DFT results

We ran ωB97M-V/SMD//B3LYP-D4 on the first transition state in the aqueous cleavage of the Ge-O bond of Ge(SiH3)3-OH (a cluster model of SiGe) by HCl (3 further explicit waters, etchant at 1 mol/L, its parts already together, associative path; at this point: Ge-Cl forms) and found that its Wiberg index of the scissile Ge–O bond to the leaving group is 0.50, its partial charge on the central Ge from IAO population analysis is 0.24 e, its partial charge on the leaving oxygen from intrinsic atomic orbital analysis is -0.69 e and its Wiberg bond order (WBO) of the forming germanium–chlorine bond is 0.11.